Calculated properties

bare (001)-oriented monoclinic HfO2 surface, ordered monolayer of the thiol C6H6S (R-SH → RS* + H*, R = phenyl, H* on a surface anion), surface density 3.79 molecules per nm², 2 in each cell by BEEF-vdW on rev-vdW-DF2 geometries (remark: this kind of calculation missed its lab check; such changes were mostly too negative) → change in work function on coating (the step in the vacuum level, with no band bending) -1.20 eV
clean (100) facet of TiN, ordered monolayer of the carboxylic acid C3H6O2 (R-COOH → RCOO* + ½ H2, R = ethyl), surface density 3.74 molecules per nm², 1 in each cell by optB88-vdW on rev-vdW-DF2 geometries (remark: this kind of calculation missed its lab check; such changes were mostly too negative; noisy by about 0.05 eV) → change in work function on coating 0.12 eV